Formula, Symmetry, Theory, Result
Mn₂HfSe₄, Cmmm, r2SCAN+rVV10, crystal density 6.44 g/cm³; energy relative to competing phases 33 meV/atom; cohesive energy 4.65 eV/atom
Ca₂Bi₂(PO₄)₃Cl, Cm, DFT (r2SCAN), crystal density 4.45 g/cm³; energy relative to competing phases 38 meV/atom; cohesive energy 5.17 eV/atom
SrFeSiO₄, Pnma, r2SCAN+U, crystal density 4.13 g/cm³
HgGa₂S₂, Pnnm, r2SCAN+rVV10, crystal density 6.06 g/cm³; energy relative to competing phases 21 meV/atom; cohesive energy 3.19 eV/atom
Sn4Si, P-3, DFT (r2SCAN), crystal density 5.23 g/cm³; cohesive energy 3.47 eV/atom; total DOS at the Fermi energy 0.083 per eV per atom
HfTaOs₄Al₂, P4/mmm, DFT (r2SCAN), crystal density 16.12 g/cm³; energy relative to competing phases 19 meV/atom; cohesive energy 7.37 eV/atom; total DOS at the Fermi energy 0.55 per eV per atom
Cd₁₇Br₃₂, R-3m, r2SCAN+rVV10, crystal density 5.26 g/cm³; energy relative to competing phases 34 meV/atom; cohesive energy 2.42 eV/atom
K4Ag3NiTe4, P-42m, DFT (r2SCAN), crystal density 4.90 g/cm³; energy relative to competing phases 104 meV/atom; cohesive energy 2.79 eV/atom